Computed values

| crystal | case | theory | remark | result |
|---|---|---|---|---|
| amorphous InGaZnO4 of low density (5.24 g/cm³) | O atom (neighbours Ga at 1.85 Å (which has 4 O), Zn at 1.91 Å (3 O), Zn at 2.06 Å (4 O), Zn at 2.08 Å (3 O); 3.04 Å from the defect) at an O vacancy (charge 0; the missing O was bonded to 1 Ga and 3 Zn; nearest metals Ga at 1.6 Å, Zn at 1.7 Å, Zn at 2.5 Å, Zn at 2.6 Å and Zn at 3.7 Å), 1 eV broadening, energy scale calibrated to ZnO's measured peak | LAK with a full core hole on r²SCAN geometries | not checked against measurements; a learned potential made the glass | O K-edge XAS peak cross-section (1st of 3 peaks) 0.70 Mb; O K-edge XANES peak height (absolute cross section, 2nd of 3 peaks) 1.29 Mb; O K-edge NEXAFS cross section at the 3rd of 3 maxima 0.45 Mb |
| a-InGaZnO (In:Ga:Zn = 4:2:3) | O atom (neighbours Ga at 1.82 Å (which has 4 O), Zn at 2.01 Å (5 O), In at 2.03 Å (5 O)), defect-free, quenched sample 4, 1 eV broadening, energy scale calibrated to ZnO's measured peak | LAK with a full core hole on r²SCAN geometries | not checked against measurements; a learned potential made the glass | O K-edge XAS peak cross-section (1st of 2 peaks) 1.04 Mb; O K-edge XANES peak height (absolute cross section, 2nd of 2 peaks) 0.49 Mb |
| a-Ga$_2$O$_3$ | O atom (neighbours Ga at 1.88 Å (which has 4 O), Ga at 1.88 Å (4 O), Ga at 1.96 Å (5 O)), defect-free, quenched sample 2, 1 eV broadening, energy scale calibrated to ZnO's measured peak | LAK with a full core hole on r²SCAN geometries | not checked against measurements; a learned potential made the glass | O K-edge XAS peak cross-section (1st of 2 peaks) 1.31 Mb; O K-edge XANES peak height (absolute cross section, 2nd of 2 peaks) 1.04 Mb |
| amorphous In-Ga oxide (In:Ga = 1:1) | O atom (neighbours Ga at 1.84 Å (which has 4 O), Ga at 1.85 Å (4 O), In at 2.10 Å (6 O)), defect-free, quenched sample 4, 1 eV broadening, energy scale calibrated to ZnO's measured peak | LAK with a full core hole on r²SCAN geometries | not checked against measurements; a learned potential made the glass | O K-edge XAS peak cross-section (1st of 3 peaks) 0.92 Mb; O K-edge XANES peak height (absolute cross section, 2nd of 3 peaks) 0.91 Mb; O K-edge NEXAFS cross section at the 3rd of 3 maxima 0.39 Mb |
| a-In$_2$O$_3$ | O atom (neighbours In at 2.04 Å (which has 4 O), In at 2.09 Å (5 O), In at 2.14 Å (4 O)), defect-free, quenched sample 3, 1 eV broadening, energy scale calibrated to ZnO's measured peak | r²SCAN with half a core hole | not checked against measurements; a learned potential made the glass | O K-edge XAS peak cross-section (1st of 5 peaks) 0.88 Mb; O K-edge XANES peak height (absolute cross section, 2nd of 5 peaks) 0.94 Mb; O K-edge NEXAFS cross section at the 3rd of 5 maxima 1.02 Mb; O K-edge absorption cross section at the 4th of 5 peaks 0.79 Mb; O K-edge absorption cross section at the 5th of 5 peaks 0.40 Mb |
| amorphous In-Ga-Zn oxide (In:Ga:Zn = 1:3:6) | O atom (neighbours Ga at 1.81 Å (which has 4 O), Zn at 1.88 Å (4 O), Zn at 1.91 Å (4 O); 2.96 Å from the defect) at an O vacancy (charge +2; the missing O was bonded to 1 Ga and 3 Zn; nearest metals Zn at 2.0 Å, Zn at 2.5 Å, Zn at 2.7 Å, Ga at 2.8 Å and Ga at 3.1 Å), 1 eV broadening, energy scale calibrated to ZnO's measured peak | r²SCAN with a full core hole | not checked against measurements; a learned potential made the glass; includes a lasting rearrangement of the glass | O K-edge XAS peak cross-section (1st of 3 peaks) 0.92 Mb; O K-edge XANES peak height (absolute cross section, 2nd of 3 peaks) 0.80 Mb; O K-edge NEXAFS cross section at the 3rd of 3 maxima 0.53 Mb |
| amorphous In-Ga-Zn oxide (In:Ga:Zn = 2:1:1) | O atom (neighbours Ga at 1.87 Å (which has 5 O), In at 2.21 Å (6 O), In at 2.24 Å (6 O), Zn at 2.26 Å (4 O)), defect-free, quenched sample 3, 1 eV broadening, energy scale calibrated to ZnO's measured peak | LAK with a full core hole on r²SCAN geometries | not checked against measurements; a learned potential made the glass | O K-edge XAS peak cross-section (1st of 3 peaks) 1.32 Mb; O K-edge XANES peak height (absolute cross section, 2nd of 3 peaks) 0.60 Mb; O K-edge NEXAFS cross section at the 3rd of 3 maxima 0.46 Mb |
| amorphous In-Ga-Zn oxide (In:Ga:Zn = 5:1:3) | O atom (neighbours Zn at 1.92 Å (which has 4 O), Ga at 1.94 Å (5 O), In at 2.19 Å (5 O), In at 2.35 Å (6 O); 3.21 Å from the defect) at an O vacancy (charge +2; the missing O was bonded to 1 Ga and 2 Zn; nearest metals Zn at 2.4 Å, Ga at 2.5 Å, Zn at 2.7 Å, Zn at 3.0 Å and Zn at 3.4 Å), 1 eV broadening, energy scale calibrated to ZnO's measured peak | r²SCAN with half a core hole | not checked against measurements; a learned potential made the glass; includes a lasting rearrangement of the glass | O K-edge XAS peak cross-section (1st of 4 peaks) 0.98 Mb; O K-edge XANES peak height (absolute cross section, 2nd of 4 peaks) 0.87 Mb; O K-edge NEXAFS cross section at the 3rd of 4 maxima 0.89 Mb; O K-edge absorption cross section at the 4th of 4 peaks 0.91 Mb |